Simulation summary

crystal & symmetry & functional & result \\
\hline
zinc-blende boron nitride & - & PBEsol & maximum zone-centre vibrational frequency of the computational cell 1151 cm-1 \\
ordered In0.5Al0.25Ga0.25P0.25As0.75 & Cm, No. 8 & MACE-MPA-0 (machine-learned potential) & maximum zone-centre vibrational frequency of the computational cell 375.4 cm-1; energy of mixing ΔE_mix (reference states: In2Al2PAs3 and In2Ga2PAs3, both in space group Fmm2) 1.490 meV/atom \\
RhCd2Zn3 & P4/mmm, No. 123 & PET-OMat-S (machine-learned potential) & maximum zone-centre vibrational frequency of the computational cell 208.3 cm-1 \\
antiperovskite Sr3SnO & Pm-3m, No. 221 & PBEsol & maximum zone-centre vibrational frequency of the computational cell 250.4 cm-1 \\